Q: What does PBEsol ΔSCF on r2SCAN+rVV10 geometries give for a surface O atom (bonded to H and Si; donating an H bond to O; 0.8 Å below the adsorbate-free surface's top heavy atom) beside reacted BuPO3H2 (split into C4H10O3P (on Si) and H (on O)) on dehydrated amorphous SiO2 surface exposing strained silicon atoms and bearing 1.4 free OH groups per square nanometer (coverage 0.69 per nm²) (remark: its lab check passed, but had no case like this; one small patch, and a learned potential made the glass; the surface is metastable, as it has a lower form; other products may be lower)?
A: The O 1s BE (vs. E_vac of the adsorbate-free surface, one-point calibration to experiment) is 537.62 eV and the O 1s BE shift from the substrate signal is -0.55 eV.

Task: estimate the HSE06 ΔSCF on r2SCAN+rVV10 geometries result for a surface O atom (bonded to 5 Al; 2.2 Å below the adsorbate-free surface's top heavy atom) beside reacted Ta(NMe2)5 (split into C8H24N4Ta (on Al and O) and C2H6N (on Al)) on clean (0001) face of Al2O3 in the alpha phase (coverage 0.73 per nm²) (remark: its lab check passed, but had no case like this; other products may be lower).
Answer: O 1s BE (vs. E_vac of the adsorbate-free surface, one-point calibration to experiment) 535.44 eV and O 1s BE shift from the substrate signal 0.21 eV

Task: estimate the PBEsol ΔSCF on r2SCAN+rVV10 geometries result for a surface O atom (bonded to 2 Hf, and to Hf of the adsorbate; 0.7 Å below the adsorbate-free surface's top heavy atom) beside the adsorbed product of the step O-H* + O-Hf(C5H5)(NMe2)2* → (O)2Hf(C5H5)(NMe2)* + HNMe2 (earlier: HfCp(NMe2)3 binds at O-H and loses NMe2 as HNMe2) on hydroxylated m-HfO2(-111) slab with 2.3 singly coordinated and 2.3 bridge-bonded OH groups per nm² of surface (coverage 0.76 per nm²) (remark: its lab check passed, but had no case like this; the product may have lower forms).
Answer: O 1s BE (vs. E_vac of the adsorbate-free surface, one-point calibration to experiment) 534.95 eV and O 1s BE shift from the substrate signal -0.40 eV

Q: What does HSE06 ΔSCF on r2SCAN+rVV10 geometries give for a surface O atom (bonded to 3 Zn, and to Al of the adsorbate; 1.6 Å below the adsorbate-free surface's top heavy atom) beside reacted AlEt3 (split into C4H10Al (on O) and C2H5 (on Ga)) on bare, unpassivated amorphous InGaZnO4 (coverage 0.86 per nm²) (remark: its lab check passed, but had no case like this; one small patch, and a learned potential made the glass; other products may be lower)?
A: The O 1s BE (vs. E_vac of the adsorbate-free surface, one-point calibration to experiment) is 536.80 eV and the O 1s BE shift from the substrate signal is 0.75 eV.

Task: estimate the PBEsol ΔSCF on r2SCAN+rVV10 geometries result for a surface O atom (bonded to Ru, and to C of the adsorbate; 0.8 Å above the adsorbate-free surface's top heavy atom) beside reacted PhSH (split into C6H5S (on O and Ru) and H (on Ru)) on Ru(0001) with one hcp-bound O atom per four top-layer Ru atoms (2×2 periodicity) (coverage 0.99 per nm²) (remark: its lab check passed, but had no case like this; other products may be lower).
Answer: O 1s core-level binding energy (CLBE, Fermi-level reference, aligned to one measured peak) 529.92 eV

Task: estimate the RPBE ΔSCF on r2SCAN+rVV10 geometries result for an O atom (bonded to 3 Ir of the surface) of reacted O3 (split into O2 (on Ir) and O (on Ir)) on Ir(111)-(2×2) with 0.25 ML of O in fcc sites (coverage 0.98 per nm²) (remark: other products may be lower).
Answer: O 1s core-level binding energy (CLBE, Fermi-level reference, aligned to one measured peak) 530.23 eV

Task: estimate the r2SCAN ΔSCF on r2SCAN+rVV10 geometries result for a surface O atom (bonded to H and 3 Zn; level with the adsorbate-free surface's top heavy atom) beside the adsorbed product of the step OH* + EtSH → SEt* + H2O on hydroxylated w-ZnO(0001) with a bridging OH coverage of 5.6 nm⁻² (coverage 0.92 per nm²) (remark: its lab check passed, but had no case like this; the slab has an unscreened polarization field; the slab's own field lowers the top's lines by roughly 0.2 eV against the substrate's; the product may have lower forms).
Answer: O 1s BE (vs. E_vac of the adsorbate-free surface, one-point calibration to experiment) 534.49 eV, O 1s BE shift from the substrate signal 1.21 eV and initial-state contribution to the substrate-referenced oxygen 1s binding-energy shift 0.19 eV